Within r2SCAN, TaNb2 (Cmmm, No. 65) is found to have a lattice parameter along the a axis of 4.674 Å, a lattice parameter b of 14.01 Å and a c lattice constant of 3.306 Å.
Within PBEsol, the point defect Zn_Fe (site 2 of 3) in Fe3Co (C2/m, No. 12) (1 in 24) is found to have a lattice parameter along the a axis of 5.621 Å, a lattice parameter b of 11.20 Å, a c lattice constant of 2.799 Å, an average bond length at the dopant site (8 nearest neighbors) of 2.469 Å and a lattice volume change on a per-atom basis of 0.150 %.
Within r²SCAN+D3(BJ), the point defect As_S (site 1 of 3) in PtTa2S6 (C2/m, No. 12) (1 in 18) is found to have a lattice parameter along the a axis of 11.95 Å, a lattice parameter b of 3.253 Å, a c lattice constant of 9.975 Å, an average bond length at the dopant site (3 nearest neighbors) of 2.597 Å and a lattice volume change on a per-atom basis of 0.283 %.
The point defect Cu_Ag (site 2 of 2) in CrAu12Ag3 (P4/mmm, No. 123) (1 in 6) was studied in PBEsol, where its lattice parameter along the a axis equals 4.104 Å, its c lattice constant equals 15.80 Å, its average bond length at the dopant site (12 nearest neighbors) equals 2.836 Å and its lattice volume change on a per-atom basis equals -0.849 %.
Within r2SCAN, the point defect B_N (next to 1 Mo and 5 Ta) in Ta3MoN4 (P2/m, No. 10) (1 in 16) is found to have a lattice parameter along the a axis of 5.017 Å, a lattice parameter b of 2.918 Å, a c lattice constant of 5.827 Å, an average bond length at the dopant site (6 nearest neighbors) of 2.237 Å and a lattice volume change on a per-atom basis of 1.082 %.
Within PBEsol, HfAgCu (P4/mmm, No. 123) is found to have a lattice parameter along the a axis of 3.352 Å, a c lattice constant of 8.704 Å, a theoretical density of 11.88 g cm⁻³, a mean distance to the closest neighbouring atom of 2.747 Å and an average distance from Ag to its 10 nearest neighbors of 2.826 Å.
Within r2SCAN, Ta24MoW11 (Cm, No. 8) is found to have a lattice parameter along the a axis of 13.75 Å, a lattice parameter b of 9.708 Å and a c lattice constant of 10.35 Å.
Within PBEsol, Co substituting for Ni in CrMn2Ni (Fm-3m) (1 in 8) (remark: doubtful) is found to have a lattice parameter along the a axis of 5.644 Å, an average bond length at the dopant site (8 nearest neighbors) of 2.432 Å and a lattice volume change on a per-atom basis of -0.136 %.